{"compound": "low quartz (silicon dioxide)", "system": "Ge-S pair (Ge_Si–S_O), charge -1, spin 1/2, about C1 symmetry, nucleus: O with 1 Si at 1.58 Å and 1 Ge at 1.82 Å, 1.82 Å from the atom with the most spin", "method": "HSE", "remark": "a lower, rearranged state exists", "PAW-sphere p spin population of the atom [electrons]": 0.008}
{"compound": "gas-phase ion-pair formation e⁻ + Se(OH)(OtBu) → Se(OtBu)⁺ + OH⁻ + e⁻", "method": "B2GP-PLYP-D3(BJ)//ωB97X-D3(BJ)", "remark": "not checked against measurements", "thermodynamic threshold energy at 0 K [eV]": 9.17}
{"compound": "reconstructed adsorbate-free β-Si3N4(0001)", "system": "one impact of a neutral 5 eV Cl atom, impacting along the normal, with in-plane distances of 1.78 Å from N (0.8 Å below the surface top) and 0.46 Å from Si (1.9 Å below the surface top), at 0 K", "method": "r2SCAN molecular dynamics", "remark": "not checked against measurements; one trajectory, not a mean", "relaxed retained-Cl depth below the host's top atom, negative above it [Å]": -1.2, "count of broken slab bonds among the remaining atoms after relaxation": 0.00}
{"compound": "Si–O bond scission by H2PO4⁻(aq) in the As-doped oxide cluster model Si(OH)3-OAs(OH)2", "system": "3 additional explicit waters, etchant concentration 1 mol/L, associative mechanism, alternative to the lowest-energy path located", "method": "PBE0-D3(BJ)/SMD//B3LYP-D4", "remark": "this method missed its lab check", "Δ‡G at 25 °C (greatest increase from the reactants or any preceding local minimum) [kJ mol⁻¹]": 62.2}
{"compound": "Si vacancy near the HfO2/Si(001) interface", "system": "8.5 Å into the Si from interface 2, the lower (001) face of Si against HfO2, at a site bonded to 4 Si, Fermi level at the VBM of Si, against Si", "method": "r²SCAN", "remark": "one site in one model; not checked against measurements", "defect formation energy in charge state 0 [eV]": 3.89, "defect formation energy in charge state -1 [eV]": 4.38}
{"compound": "4H-SiC(000-1) with one H on each top C atom, after adsorbing 2.0 HCl per nm²", "system": "removal of one surface atom as SiCl(g), cell area 0.98 nm²", "method": "r2SCAN+rVV10", "remark": "not checked against measurements; a rebuilt layer, which a real surface needn't reach; an upper bound; on the hexagonally stacked one of this polytype's two terraces", "E_rem, lowest value among the sites found, any ligands sourced from the surface [eV]": 8.83}
{"compound": "beta-Ga2O3", "space_group": "C2/m", "system": "Li on Ga's site next to a vacancy of O, on the Ga site with 4 O neighbours at a mean 1.84 Å and the O site with 3 Ga neighbours at a mean 1.91 Å, net spin 2 μB at charge +2 and 1 μB at charge +1", "method": "HISS", "remark": "the host also self-traps holes; such values missed their lab check", "vertical hole photoionization energy of the defect in charge state +2 [eV]": 2.75}
{"compound": "the reaction O2* → 2 O* on Ir(111) precovered with 1.2 (Cp) per nm²", "system": "1.61 nm² cell", "method": "harmonic transition-state theory on RPBE//rev-vdW-DF2", "log10 kf(200 °C) in s⁻¹": 13.0, "log10 kf(300 °C) in s⁻¹": 13.1, "log10 kf(400 °C) in s⁻¹": 13.1, "log10 of the site-normalized backward rate constant in s⁻¹ at unit coverages, 300 °C": -5.6}
{"compound": "surface obtained by adsorbing 9.9 HBr per nm² on bare a-Al2O3", "system": "removal of one surface atom as H2O(g), cell area 1.11 nm²", "method": "r2SCAN+rVV10", "remark": "not checked against measurements; a rebuilt layer, which a real surface needn't reach; an upper bound; one patch of a glass that a learned potential made", "E_rem, lowest value among the sites found, any ligands sourced from the surface [eV]": 1.69}
{"compound": "a single Pt adatom on Au(100)", "method": "RPBE", "remark": "the same calculation in r2SCAN+rVV10 missed its lab check on barriers", "lowest hopping diffusion barrier [eV]": 1.087, "exchange diffusion barrier with a surface atom [eV]": 0.135}
{"compound": "Eu-substituted m-phase Hf0.5Zr0.5O2 (P21/c) with a Eu cation fraction of 12.5% and a compensating O-vacancy fraction of 3.12%", "system": "0 GPa, Hf14Zr14Eu4O62 quasirandom supercell, single configuration", "method": "r2SCAN+rVV10", "remark": "not checked against measurements", "energy referenced to the polar Pca21 structure [meV per formula unit]": -10.6}
{"compound": "wurtzite gallium(III) nitride", "system": "Be-In pair (Be_Ga–In_Ga), charge -1, atom: Be with 4 N at 1.78 to 1.85 Å, part of the defect", "method": "r2SCAN ΔSCF", "remark": "such values missed their lab check, which had only other elements; functionals differ on Be's initial-state shifts", "initial-state component of the Be 1s XPS chemical shift, referenced to beryllium substituting for gallium in the -1 charge state [eV]": -0.09, "final-state contribution to the Be 1s core-level shift relative to Be on the Ga site in charge state -1 [eV]": 0.01}